DFT results

Mn3MoO6 [R-3] by LDA+SOC => largest spin moment on one atom 4.207 μB, largest orbital moment on one atom, in size 0.018 μB
Ti2CrIr2CuGa2 [P-4m2], uniaxially strained by +1.5% along [100] by SevenNet-l3i5 (machine-learned potential) => volume 14.0 Å³ per atom
beta-oxygen by MS1 (remark: doubtful) => electron effective mass 3.51 electron masses
C3H3N7Se3 [P-1] by DFT-LDA (remark: doubtful: it includes the strain energy of another functional's geometry) => formation energy 0.12 eV per atom